Calculated properties

β-Si₃N₄(0001) functionalized with NH₂ at 6.0/nm² and NH at 6.0/nm², those unreacted N-H bonds that were held in place (21 per cell) around the step N-H* + RuCp2 → N-Ru(C5H5)* + CpH, A_cell = 1.5 nm² by finite-field PBEsol (remark: not checked against measurements; each bond is taken as a local mode) → pre-reaction IR intensity summed over their stretching modes, with the field perpendicular to the surface 231 km/mol
wurtzite AlN in P63mc, Ti on Al's site next to Zn on Al's site, charge -1, spin 1/2, about Cs symmetry, nucleus: Al with 4 N at 1.86 to 1.89 Å, 3.01 Å from the atom with the most spin, mean of 2 alike by DFT-HSE06 (remark: the isotropic part lacks core polarization) → smallest-magnitude principal value of the ²⁷Al hyperfine tensor 12.7 MHz, intermediate-magnitude principal component of A(²⁷Al) 13.5 MHz, principal ²⁷Al hyperfine coupling of largest magnitude 15.3 MHz
Rh diffusion in bulk hcp Ru by RPBE (remark: the same calculation in r2SCAN missed its lab check) → activation energy for diffusion (including any defect formation energy) 4.80 eV
Al₃Ir in #194, freestanding 3.1-nm-thick (0001)-oriented thin film, 24-layer slab, Al-terminated on both sides, surface layer 1.32 Å above the next Al/Ir layer before relaxation by DFT-r2SCAN (remark: not checked against measurements; magnetic here, unlike the bulk, perhaps spuriously) → formation energy per atom relative to the parent bulk crystal at 0 K 0.090 eV atom⁻¹, excess energy per unit nominal surface area at 0 K 1.46 J/m2
ruthenium monosilicide in #221, Cu diffusion by exchange with a vacancy, Si sublattice, paired with V_Si, rich limits at the elemental references or the onset of spontaneous vacancy formation, other compounds not considered by optB86b-vdW on r2SCAN geometries (remark: the same calculation in r2SCAN missed its lab check; may not be converged with the cell's size; diffusion in real samples may be far faster) → diffusion activation energy at the equilibrium vacancy concentration under Ru-rich conditions 2.25 eV, diffusion activation energy at the equilibrium vacancy concentration under Si-rich conditions 2.86 eV
trinickel silicide in #221, Ru_Si, chemical potentials bounded by the elemental phases or spontaneous vacancy formation, competing compounds not considered by PBEsol on r2SCAN geometries (remark: not checked against measurements) → solution energy of Ru under Ni-rich conditions, relative to bulk Ru 1.37 eV, solution energy of Ru under Si-rich conditions, relative to bulk Ru 3.48 eV
CH₃O overlayer on the Al/Cu-terminated η2-CuAl(001) surface, indexed with b < c < a, lateral cell area: 1.23 nm² by rev-vdW-DF2 (remark: the surface itself rearranges) → electron work function at a surface coverage of 4.1 nm⁻² 3.33 eV, average Bader charge per adsorbate at a coverage of 4.1 nm⁻² -0.92 e, electron work function at a surface coverage of 5.7 nm⁻² 3.25 eV, average Bader charge per adsorbate at a coverage of 5.7 nm⁻² -0.89 e
amorphous-phase Ga₂O₃, O atom (bonded to 3 Ga at 1.84 to 1.94 Å) (the 2nd highest in coupling of 3 such), melt-quench model no. 5, without defects by LAK on r2SCAN geometries (remark: such values missed their lab check; a learned potential made the glass) → ¹⁷O quadrupolar coupling constant C_Q 3.94 MHz
gaseous InMe(NHtBu), name: (tert-butylamido)(methyl)indium by binary-encounter-Bethe (BEB) theory on G0W0 levels//ωB97X-D3(BJ) (remark: not checked against measurements) → total cross section for ionization by electron impact at 8 eV 0.148 Å², total cross section for ionization by electron impact at 10 eV 0.836 Å², total cross section for ionization by electron impact at 12 eV 1.73 Å², total cross section for ionization by electron impact at 15 eV 4.12 Å², total cross section for ionization by electron impact at 20 eV 9.13 Å², total cross section for ionization by electron impact at 30 eV 16.1 Å²
initially bare Al(111), then modified (added H: 29.0 per nm²), recoil ejection of Al from the surface, kick along the outward normal to the Al atom, which has 6 Al-H and 1 Al-Al bonds to the surface and lies 1.93 Å below the highest atom, 0.83 nm² cell at 0 K, one trajectory after a recoil of 6.317 eV, the departing fragment being the kicked atoms with any ligands that hung on them, less any that have broken away by r2SCAN molecular dynamics → upward displacement of the departing fragment at t = 87.12 fs 3.52 Å, upward displacement of the departing fragment at t = 118.08 fs 4.01 Å, upward displacement of the departing fragment at t = 161.26 fs 4.51 Å
molybdenite (molybdenum disulfide) in #194, Nb_Mo–N_S, 2H polytype, at the measured lattice, charge -1, Cs symmetry, atom: the defect's N, with 2 Mo and 1 Nb as neighbours by DFT-r2SCAN → Einstein frequency along the stiffest axis (all other atoms fixed) 569 cm⁻¹, Einstein wavenumber along the intermediate principal axis (all other atoms fixed) 557 cm⁻¹, Einstein wavenumber along the softest principal axis (all other atoms fixed) 521 cm⁻¹
amorphous oxide with a metal composition of In:Ga:Zn = 5:1:3, O atom (neighbours Zn at 2.11 Å (which has 5 O), In at 2.11 Å (5 O), Zn at 2.12 Å (5 O), In at 2.21 Å (6 O)), pristine structure from quench run 5, 1 eV line broadening, absolute energy scale set by the measured peak of ZnO by r2SCAN with half a core hole (remark: not checked against measurements; a learned potential made the glass) → O K-edge XANES peak height (absolute cross section, peak 1 of 3) 0.96 Mb, σ_peak (O K-edge, 2nd of 3 peaks) 0.90 Mb, O K-edge NEXAFS cross section at the 3rd of 3 maxima 0.44 Mb
α-cristobalite SiO₂(101) with 4.9 Q3 silanols (single Si-OH) per nm², reaction O-H* + O-SiCl3* → (O)2SiCl2* + HCl (later ligand exchange; following O-H* + SiCl4 → O-SiCl3* + HCl; the grafted Si is bonded to one O of the surface), lateral cell area of 1.63 nm² by transition-state theory on rev-vdW-DF2//r2SCAN+rVV10 (remark: r2SCAN+rVV10 missed its lab check on barriers) → lg(k/s⁻¹) at 100 °C -5.8, lg(k/s⁻¹) at 200 °C -2.2, lg(k/s⁻¹) at 300 °C 0.2, lg(k/s⁻¹) at 400 °C 1.9
GaP (space group F-43m) doped with 7.7×10²⁰ cm⁻³ B occupying 3.12% of the Ga sublattice, neutral dopants in a periodic supercell, undoped r2SCAN lattice parameters by DFT-r2SCAN (remark: not checked against measurements) → mean stress-free linear lattice strain -0.519 %, fractional lattice constant change divided by dopant number density -6.73 Å^3, theoretical bandgap shift caused solely by the dopants' lattice strain -0.026 eV
IGZO in #10, Fᵢ–F_O, ordered cations, at the O site with nearest neighbours 2 Ga + 2 Zn (d_avg = 1.99 Å), spin moment 1 μB in the +1 charge state and 0 μB in the 0 charge state by DD-r2SCAN + one-dimensional multiphonon theory with HSE06 coupling (remark: from an extrapolated curve; near or past the s-wave limit, so it only shows fast capture; such values missed their lab check badly, and real capture can be far faster) → direct non-radiative multiphonon capture cross-section for holes at 300 K, defect initially in charge state 0 2.3e-14 cm²
substitutional Co (on Si) at the (131) twin interface in Strukturbericht C54 TiSi₂, 2.74 solutes/nm², a < b < c setting by PBEsol + Landauer transport (remark: the same calculation in r2SCAN missed its lab check on pure metals' clean boundaries; may not be converged) → solute contribution to the specific grain boundary resistance 0.090 fΩ m², AR 2.01 fΩ m², mean probability of electron backscattering at the interface 55.7 %, Landauer conductance per unit cross-sectional area 0.2763 ×10¹⁵ S/m²